DFT results

At the DFT (r2SCAN) level, the (100) surface of Au3InSb2 (space group I4/mmm) (4.0 Å film) (remark: doubtful) shows an electron work function of 4.9 eV.
According to hybrid DFT (HSE06), the Co₄Zn(110) surface (space group I4/m) (3.9 Å thin film) (remark: doubtful: the run may have ended in a false, metastable or unconverged electronic or spin state) has an electron work function of 4.1 eV.
According to rev-vdW-DF2, the SrAu₃Si₂(100) surface (space group C2/m) (14.6 Å thin film) has an electron work function of 4.0 eV.
At the hybrid DFT (HSE06) level, the Mg₂RuIn(0001) surface (space group P6₃/mmc) (8.3 Å thin film) (remark: doubtful) shows an electron work function of 3.4 eV.
According to DFT (r2SCAN), a (0001) thin film of CaY₃ (thickness ≈ 11 Å, indexed as {0001} in the underlying hexagonal cell, Sr substituted for the outermost Ca) has an electron work function of 3.2 eV.
At the HSE03 level, the (11-20) surface of AgAuPdSn (space group P3m1) (4.6 Å film) shows an electron work function of 4.6 eV.
According to DFT (r2SCAN), the CaPtGa₂(001) surface (space group Cmcm) (3.5 Å thin film) has an electron work function of 3.6 eV.
According to DFT (r2SCAN), the TiTaCo₂(110) surface (space group P4/mmm) (4.0 Å thin film) has an electron work function of 4.2 eV.
According to DFT (LDA), the (100) surface of SnGeTe2 (space group Fdd2) (6.5 Å film) (remark: doubtful) has an electron work function of 4.8 eV.
At the r²SCAN+D3(BJ) level, the Hf₃O(11-20) surface (space group P6₃22) (8.3 Å thin film) shows an electron work function of 3.5 eV.
At the mBEEF level, the (010) surface of Pd4Te (space group Fdd2) (9.9 Å film) shows an electron work function of 4.6 eV.
At the r²SCAN+SOC level, the MgZr₆Bi₂(10-10) surface (space group P-62m) (6.7 Å thin film) shows an electron work function of 3.5 eV.
According to hybrid DFT (HSE06), the Ta₅Nb₄Ru(110) surface (space group P4/mmm) (9.1 Å thin film) has an electron work function of 4.6 eV.
According to OFR2, the BaAu₄As₂(100) surface (space group C2/m) (12.0 Å thin film) has an electron work function of 3.9 eV.
At the MS-PBEl level, an isolated sheet of ZnIn₂Se₄ (remark: doubtful) shows an electron work function of 6.3 eV.
At the DFT (r2SCAN) level, the PdZnIn₄(101) surface (space group P4/mmm) (11.1 Å thin film) shows an electron work function of 4.2 eV.
According to hybrid DFT (HSE06), a (10-10) thin film of ScPd₂Sn (slab thickness of about 12 Å, surface indexed in the ordered cell) has an electron work function of 3.8 eV.
At the DFT (r2SCAN) level, the Ag₂Te₃(010) surface (space group Immm) (13.0 Å thin film) (remark: doubtful) shows an electron work function of 3.9 eV.
According to DFT (PBEsol), the Ta₈W(100) surface (space group I4/mmm) (4.9 Å thin film) has an electron work function of 3.8 eV.
At the BEEF-vdW level, the ZrTa₂WC₄(100) surface (space group I-4m2) (11.2 Å thin film) shows an electron work function of 3.7 eV.
At the DFT (PBEsol) level, the Mg₈ScPt₆(11-20) surface (space group R-3) (7.7 Å thin film) shows an electron work function of 4.0 eV.
According to hybrid DFT (HSE06), the (100) surface of Mg2Zn3Al2 (space group C2/m) (9.1 Å film) has an electron work function of 3.9 eV.
According to r²SCAN+SOC, the Zr₅C₄N(010) surface (space group Immm) (7.0 Å thin film) (remark: doubtful) has an electron work function of 3.3 eV.
At the optB88-vdW level, an isolated sheet of Nb₂Se₃ (space group P3m1) (2-layer stack) (remark: doubtful) shows an electron work function of 5.4 eV.
According to DFT (PBEsol), the Sr₄Sb₂N(100) surface (space group I4/mmm) (7.5 Å thin film) has an electron work function of 3.1 eV.
According to DFT (r2SCAN), a (010) film of Ge3O4 (about 12 Å thick, with Se for the outermost O) (remark: doubtful) has an electron work function of 4.9 eV.
At the DFT (r2SCAN) level, the FeCoNi₃(11-20) surface (space group R3m) (6.1 Å thin film) shows an electron work function of 4.3 eV.
At the DFT (r2SCAN) level, the Mg₂Pd₄AuBi(11-20) surface (space group R-3m) (4.5 Å thin film) shows an electron work function of 4.1 eV.
According to DFT (r2SCAN), the NiZnAl₄(110) surface (space group I4₁/amd) (8.2 Å thin film) has an electron work function of 4.5 eV.
At the DFT (PBEsol) level, the TiTaO₄(001) surface (space group P2/c) (10.0 Å thin film) (remark: doubtful) shows an electron work function of 4.1 eV.
At the rev-vdW-DF2 level, a (110) thin film of YAg₂In (around 10 angstroms thick, outermost silver swapped out for gold) shows an electron work function of 4.0 eV.
According to DFT (PBEsol), the ScCoGe(10-10) surface (space group P-62m) (16.5 Å thin film) has an electron work function of 3.7 eV.